Calculated properties

At the ωB97M-V/SMD//B3LYP-D4 level, the aqueous reaction HCl + Al(NH2)2(NH3)(NHAl(NH2)2(NH3)) → AlCl(NH2)2(NH3) + Al(NH2)3(NH3) (undissociated molecules at 1 mol/L in pure water, no explicit solvent) (remark: checked against only a few measurements) shows a ΔG of reaction (25 °C) of -100.2 kJ/mol and an electronic energy difference ΔE_el (products minus reactants) of -89.2 kJ/mol. At the HSE06 level, the nitrogen-nitrogen pair (N_O–N_O) in monoclinic HfO2 (3-fold Hf-coordinated O site (mean distance 2.08 Å) and 3-fold Hf-coordinated O site (mean distance 2.08 Å), total magnetic moment 1 μB for q = +1 and 0 μB for q = 0) (remark: it has rearranged away from the named sites; one charge is never the lowest (negative U); such values missed their lab check) shows a Franck–Condon shift d_FC in charge state +1, from the geometry of charge state 0 of 1.56 eV, an electron–phonon coupling strength (Huang–Rhys factor) in charge state +1, from the geometry of charge state 0 of 63, an effective phonon energy ħΩ in charge state +1, along the +1/0 configuration coordinate of 21 meV, a Franck–Condon shift d_FC in charge state 0, from the geometry of charge state +1 of 1.19 eV, an electron–phonon coupling strength (Huang–Rhys factor) in charge state 0, from the geometry of charge state +1 of 42 and an effective phonon energy ħΩ in charge state 0, along the +1/0 configuration coordinate of 23 meV. At the rev-vdW-DF2 level, the reaction Co(tmeda)Cl2(g) + 2/7 O2(g) → Co(s) + 6/7 tmeda(g) + 2/7 HCN(g) + 4/7 CO(g) + 2 HCl(g) (tmeda: tetramethylethylenediamine) (remark: this method missed its lab check, putting depositions too far uphill) shows a reaction energy from total electronic energies of 0.88 eV, a free energy of reaction, ΔG_r, at 200 °C and a partial pressure of 1 bar for each gas of -1.12 eV, a free energy of reaction, ΔG_r, at 300 °C and a partial pressure of 1 bar for each gas of -1.46 eV and a free energy of reaction, ΔG_r, at 400 °C and a partial pressure of 1 bar for each gas of -1.81 eV. At the r2SCAN level, boron-site manganese (Mn_B) in ZrB2 (P6/mmm) shows a Bader charge on Mn of -0.26 e, a magnetic moment on the Mn atom of 2.90 Bohr magnetons, a V_rel of 12.3 Å³ and a closest Mn-B contact of 2.00 Å. At the PBEsol on r²SCAN+rVV10 geometries level, a polar Pca2_1 ZrO2(001) slab between the (111) faces of two platinum electrodes shorted together (thickness 8 cation planes, fcc-Pt strained in plane to the ferroelectric, atomically sharp interfaces, monodomain, polarization with respect to the cubic fluorite phase) (remark: the same calculation in HSE06 missed its lab check; the electrode is strained by up to 5.3%; an electrode reconstructed) shows a hole Schottky barrier height with polarization pointing toward the interface of 1.24 eV. At the PBEsol level, adsorbed atomic H on the (111) surface of Ir (Fm-3m) (fcc-hollow adsorption of H midway between close-packed steps (type B, triangular microfacet), 3-fold coordinated by terrace Ir, H–H spacing 8.1 Å in the step direction, unreconstructed vicinal (332) with 12.5 Å terraces) shows a Δz above the unrelaxed top layer of the terrace of 0.98 Å and a closest H-Ir contact of 1.90 Å. At the r²SCAN on r²SCAN+rVV10 geometries level, a substrate-free ZrO2 film with a thickness of 6 cation layers, cut parallel to the (111) plane of the polar Pca21 crystal (polar axis c, 1 × (OH⁻ on +P face, H⁺ on −P face) per 46 Å² cell, 2 Gd on Zr sites and 1 O vacancy per cell, dopants in the outermost cation plane on the positive side) (remark: the same calculation in r2SCAN+rVV10 missed its lab check; includes a lasting rearrangement of the host; the doped film is only metastable with the dopants in the middle) shows a segregation energy E_seg relative to the centre of the film (negative if favourable) of -1.034 eV per Gd. According to HSE06, the nitrogen-zinc pair (N_O–Zn_Ga) in monoclinic Ga2O3 (ground-state configuration in each charge state) (remark: the pair may not be bound; not checked against measurements) has a defect relaxation volume in charge state -2 at E_F = E_VBM of 9.1 Å³, a trace of the relaxation volume tensor for q = -2, E_F at the CBM of -5.8 Å³, a linear strain dependence of the formation energy under in-plane biaxial tension on (001), defect charge -2, Fermi level pinned at the valence band edge of -161 meV/% and a linear coefficient of E_f(ε) for uniaxial stress in the [100] direction, ε > 0 in tension, charge state -2, ε_F at the VBM of -45 meV/%. According to PBEsol, cleavage through a sheet of Al on Fe sites in the (100) plane of Fe (Im-3m) (3.22 Al per nm² or 1 per 4 primitive cells of the plane, neutral cell, cut between atomic planes 1.39 Å apart) has a cleavage stress σ at an opening of 0.25 Å (unrelaxed) of 25.7 GPa, a cleavage stress σ at an opening of 0.45 Å (unrelaxed) of 34.9 GPa, a cleavage stress σ at an opening of 0.65 Å (unrelaxed) of 37.4 GPa, a cleavage stress σ at an opening of 0.9 Å (unrelaxed) of 32.6 GPa, a cleavage stress σ at an opening of 1.4 Å (unrelaxed) of 19.5 GPa and a cleavage stress σ at an opening of 2.2 Å (unrelaxed) of 8.95 GPa. At the r2SCAN level, an ordered alloy with Re on 1 of 16 Ru sites in Ru (P63/mmc) (neutral Ru15Re supercell, space group P-6m2, uniaxial tension along [0001], all other stress components relaxed) shows an ε_trans along [2-1-10] at ε_axial = +10.5% of -1.8 %, an ε_trans along [2-1-10] at ε_axial = +11.1% of -1.8 %, an ε_trans along [2-1-10] at ε_axial = +11.4% of -1.9 %, an ε_trans along [2-1-10] at ε_axial = +11.8% of -2.0 %, an ε_trans along [2-1-10] at ε_axial = +12.5% of -2.1 % and an ε_trans along [2-1-10] at ε_axial = +15% of -2.6 %. At the r2SCAN level, Mo-doped Zn2SnO4 (P4122), 12.5% Mo_Zn, 3.1×10²¹ cm⁻³ (ordered array of neutral impurities, 6 nearest-neighbor O, pure host's r2SCAN lattice, spin-orbit coupling neglected) (remark: not checked against measurements; one dopant per cell can't show mixed charge states) shows a free electrons per dopant of 1. According to RPBE//r²SCAN+rVV10, the removal of one surface atom as AlBr3(g) on hydroxylated α-Al2O3(1-102), with 4.1 terminal OH and 4.1 bridging OH per nm², after replacing 8.2 OH per nm² by Br (1.22 nm² cell) (remark: not checked against measurements; a rebuilt layer, which a real surface needn't reach; an upper bound; the starting surface has a lower form) has an energy required for removal at the least strongly held site found, any ligands being taken from the surface of 0.68 eV.